Calculated properties

Q: What does DFT (r2SCAN) give for Ag2Sn2SiGeSe8 (C2) (remark: doubtful: the cell and its end members may not have kept one structure)?
A: The alloy formation enthalpy from the I-4 parent compounds AgSnSiSe4 and AgSnGeSe4 is 0.151 meV atom⁻¹.